Calculated properties

Q: What does r2SCAN meta-GGA give for the (0 0 1) face of ZrVSi (P4/nmm)?
A: The WF is 2.82 eV.

Q: What does r2SCAN meta-GGA give for MoNi2As3 (P-6m2)?
A: The atomic volume is 14.8 Å³/atom.

Q: What does HSE06, with the vacuum from r²SCAN+rVV10 give for the (0 0 1) face of BeNiF6 (P-1)?
A: The ionization potential from the HSE06 hybrid functional is 11.93 eV and the electron affinity χ calculated with HSE06 is 8.61 eV.

Q: What does r2SCAN meta-GGA give for Rb2BaHgF6 (P21/c)?
A: The net magnetic moment μ is 0.00 μB per atom.

Q: What does r2SCAN meta-GGA give for C15 NaPt2?
A: The net magnetic moment μ is 0.00 μB per atom.

Q: What does DFT (PBE) give for BaTh2N3 (P-3m1)?
A: The formation energy is -1.32 eV/atom.

Q: What does r2SCAN meta-GGA give for CaMg2N2 (P-3m1)?
A: The ρ_calc is 2.97 g cm⁻³ and the atomization energy per atom is 4.00 eV/atom.

Task: estimate the r2SCAN meta-GGA result for Sc3InO (Pm-3m).
Answer: net magnetic moment μ 0.00 μB per atom